Q: What does r²SCAN+D3(BJ) give for AuNCO (R-3)?
A: The formation energy per atom is 0.42 eV per atom.

Q: What does LDA give for IrCo2Ni2 (C2/m) (remark: doubtful: it includes the strain energy of another functional's geometry)?
A: The formation energy per atom is 0.08 eV per atom.

Q: What does HSE give for LaNi (P63/mmc)?
A: The formation energy per atom is -0.26 eV per atom.
When LaNi (CrB type, Cmcm) is measured, the formation enthalpy is -49.6 kJ/mol.

Task: estimate the GGA-PBEsol result for InGa5B2Sb8 (R3m).
Answer: formation energy per atom 0.15 eV per atom

Task: estimate the GGA-PBEsol result for ZnSnCl6 (R-3).
Answer: formation energy per atom -0.97 eV per atom

Task: estimate the r²SCAN+rVV10 result for ordered CoS0.25Te0.75 (P4mm).
Answer: formation energy per atom -0.10 eV per atom

Task: estimate the PET-MAD-S 1.6 (machine-learned potential) result for Li3SbTe4 (Cmmm).
Answer: formation energy per atom -0.60 eV per atom

Task: estimate the HSE06+D3(BJ) result for Sn3SSe3Te2 (P3m1) (remark: doubtful: it includes the strain energy of another functional's geometry).
Answer: formation energy per atom -0.31 eV per atom

Task: estimate the LDA result for Pd2Sn3 (P-3m1) (remark: doubtful: it includes the strain energy of another functional's geometry).
Answer: formation energy per atom -0.34 eV per atom

Task: estimate the PET-OMat-S (machine-learned potential) result for Bi2S2Se (Immm).
Answer: formation energy per atom -0.32 eV per atom

Q: What does GGA-PBEsol give for SrMg2Zn2 (I4/mmm)?
A: The formation energy per atom is -0.16 eV per atom.

Q: What does SevenNet-0 (machine-learned potential) give for Sc2Sn2O7 (C2/m)?
A: The formation energy per atom is -2.43 eV per atom.

Q: What does HSE give for Ti3B2O (C2/m) (remark: doubtful: it includes the strain energy of another functional's geometry)?
A: The formation energy per atom is -1.32 eV per atom.

Task: estimate the RPA@r²SCAN result for Nb2CSe2 (R-3m) (initially R-3m).
Answer: formation energy per atom -0.89 eV per atom

Task: estimate the LAK result for Ti5CrSn2O (Cm) (remark: doubtful: it includes the strain energy of another functional's geometry).
Answer: formation energy per atom -0.65 eV per atom

Q: What does RPA@r²SCAN give for RhPb2 (Fm-3m)?
A: The formation energy per atom is -0.06 eV per atom.

Task: estimate the GGA-PBEsol result for Ta2Co3NiSi4 (C222).
Answer: formation energy per atom -0.56 eV per atom

Q: What does HSE give for ScAsS4 (I-4) (remark: doubtful: it relaxed to a cell whose proportions differ from the given one's by over 8%)?
A: The formation energy per atom is -0.75 eV per atom.

Q: What does HSE give for Ca2IrO4 (I4/mmm) (remark: doubtful: the cell isn't fully relaxed)?
A: The formation energy per atom is -1.92 eV per atom.

Task: estimate the optPBE-vdW result for Cu2CrCl6 (R3).
Answer: formation energy per atom -0.93 eV per atom

Q: What does rev-vdW-DF2 give for Au2WS4 (I-42m)?
A: The formation energy per atom is -0.27 eV per atom.

Task: estimate the LDA result for Ti2SiGeO8 (I-4m2) (remark: doubtful: it includes the strain energy of another functional's geometry).
Answer: formation energy per atom -2.88 eV per atom

Task: estimate the vdW-DF-cx result for BaMgGa4 (P6/mmm) (remark: doubtful: it includes the strain energy of another functional's geometry).
Answer: formation energy per atom -0.40 eV per atom

Task: estimate the r²SCAN result for La2Ir3PdSi4 (P-4m2).
Answer: formation energy per atom -1.05 eV per atom

Task: estimate the MACE-MPA-0 (machine-learned potential) result for Ta7Cr (I4/mmm).
Answer: formation energy per atom 0.04 eV per atom

Task: estimate the r²SCAN result for LaKSeTe (R3m).
Answer: formation energy per atom -1.93 eV per atom

Task: estimate the r²SCAN result for 1T-niobium disulfide (remark: doubtful: it includes the strain energy of another functional's geometry).
Answer: formation energy per atom -1.19 eV per atom
Measurements on NbS2 (phase not stated) find a formation enthalpy of -356 kJ/mol (298.15 K).

Q: What does r²SCAN give for Cu2Bi (P63/mmc)?
A: The formation energy per atom is 0.41 eV per atom.

Q: What does LDA give for 2H-tantalum ditelluride?
A: The formation energy per atom is -0.33 eV per atom.

Q: What does PET-MAD-S 1.6 (machine-learned potential) give for BaCdPt (P4/nmm)?
A: The formation energy per atom is -0.67 eV per atom.

Q: What does r²SCAN give for W2MoPt (R-3m)?
A: The formation energy per atom is 0.23 eV per atom.

Task: estimate the r²SCAN result for PdSi2 (C2/m).
Answer: formation energy per atom -0.12 eV per atom